Within HSE06+D3, trigonal Zr3PtS6Se2 (P3m1) is found to have a theoretical band gap of 1.04 eV. rhombohedral RbKSrCr2O8 (R3m) (+3% isotropic strain within the (0001) plane) was studied in hybrid DFT (HSE06), where its theoretical band gap equals 4.49 eV. orthorhombic Cs3KRb2O6 (Imm2) (+2.4% isotropic strain within the (001) plane) was studied in DFT (r2SCAN), where its theoretical band gap equals 2.13 eV. Within hybrid DFT (HSE06), rock salt aluminium nitride (uniaxial [001] strain of -0.75%) is found to have a theoretical band gap of 6.04 eV. Measurements on unstrained AlN (2H, P63mc) find a band gap of 6.2 eV (direct). AgCuHgGeTe4 (C2) (I-4 order) was studied in DFT (r2SCAN), where its theoretical band gap equals 0.00 eV. SnMnS3 (P21/m) was studied in hybrid DFT (HSE06), where its theoretical band gap equals 0.00 eV. Within r2SCANh, triclinic C12H4Br4Se2S4 (P-1) is found to have a theoretical band gap of 0.34 eV. Within hybrid DFT (HSE06), Pb5Si4C3 (Pm) (at 1 GPa) is found to have a theoretical band gap of 0.00 eV. Within CAM-B3LYP, tetragonal CdSnZn2Te4 (I-4) is found to have a theoretical band gap of 3.11 eV. Within MS-B86bl, tetragonal SrCaNi8Sn4 (I422) is found to have a theoretical band gap of 0.00 eV. monoclinic MoW5Ir4Ni2 (Cm) (+2.4% isotropic strain within the (001) plane) was studied in SOGGA, where its theoretical band gap equals 0.00 eV. hexagonal cadmium monosulfide was studied in PBE0, where its theoretical band gap equals 2.84 eV. When it is measured, the band gap is 2.4 eV (greenockite).